We ran DFT-r2SCAN on niobium at the titanium position (site 3 of 3) in ordered Zr0.25Ti0.75O2 (Pm) (on 1 of 6 sublattice sites) and found that its substitution energy is 1.9 eV.
We ran DFT-PBEsol on silicon at the aluminum position in ordered AlSb0.75As0.25 (P-43m) (on 1 of 16 sublattice sites) and found that its substitution energy is 1.4 eV.
When aluminum at the sodium position in rocksalt NaH (on 1 of 16 sublattice sites) is calculated with SCAN (remark: doubtful: it includes the strain energy of another functional's geometry), the substitution energy is 2.5 eV.
When mercury at the aluminum position in CuAlSi2O6 (C2/c) (on 1 of 4 sublattice sites) is calculated with SevenNet-0 (machine-learned potential), the substitution energy is 7.1 eV.
When Pb substituting for Al in AlBNP (P3m1) (1 in 9) is calculated with DFT (LDA) (remark: doubtful: it includes the strain energy of another functional's geometry), the substitution energy is 4.2 eV.
When sulfur at the selenium position in PtSeTe (P3m1) (on 1 of 9 sublattice sites) is calculated with MACE-MPA-0 (machine-learned potential) (remark: doubtful: it includes the strain energy of another functional's geometry), the substitution energy is 0.3 eV.
When sulfur at the selenium position (site 2 of 3) in ordered GaTe0.25Se0.75 (P3m1) (on 1 of 12 sublattice sites) is calculated with r2SCAN+SOC (remark: doubtful: it includes the strain energy of another functional's geometry), the substitution energy is -0.1 eV.
When indium at the silicon position in titanium platinum silicide (TiPtSi) (Pnma) (on 1 of 8 sublattice sites) is calculated with DFT-PBEsol, the substitution energy is 2.5 eV.
When Sb substituting for Si (site 1 of 5) in SnSi5Ge5C (Pm) (1 in 10) is calculated with DFT-PBE (remark: doubtful: it includes the strain energy of another functional's geometry), the substitution energy is -0.4 eV.
We ran DFT-PBEsol on chlorine at the selenium position in Ca6Pb2NSe (Fm-3m) (on 1 of 4 sublattice sites) and found that its substitution energy is -0.8 eV.
We ran DFT-PBE on cobalt at the aluminum position in indium aluminum antimonide (In2AlSb3) (I-4m2) (on 1 of 5 sublattice sites) (remark: doubtful) and found that its substitution energy is 1.6 eV.
When germanium at the gallium position in Ga2S2Te (I41md) (on 1 of 12 sublattice sites) is calculated with DFT-r2SCAN, the substitution energy is 2.0 eV.
We ran DFT-r2SCAN on Ca substituting for Sr (next to 5 P and 1 Sn) in Sr4Sn2BiSbP4 (Fmm2) (1 in 8) and found that its substitution energy is 0.2 eV.
When bismuth at the selenium position (site 5 of 8) in tantalum tungsten molybdenum selenide (TaWMo2Se8) (P3m1) (on 1 of 24 sublattice sites) is calculated with DFT-PBE (remark: doubtful: it includes the strain energy of another functional's geometry), the substitution energy is 2.2 eV.
We ran TPSS on Hg substituting for Al in In2AlAs3 (Cm) (1 in 5) (remark: doubtful: it includes the strain energy of another functional's geometry) and found that its substitution energy is 1.9 eV.
When vanadium at the tungsten position in NbWSSe3 (P3m1) (on 1 of 4 sublattice sites) is calculated with PBE+D3(BJ), the substitution energy is -0.2 eV.